First-principles data

gaseous W(CO)4(thf)⁺, doublet, cation of: tetracarbonyl(tetrahydrofuran)tungsten; ωB97X-D3(BJ); highest spin population of a single coordinated CO from Hirshfeld analysis 0.18; Hirshfeld spin population on the tetrahydrofuran ligand 0.01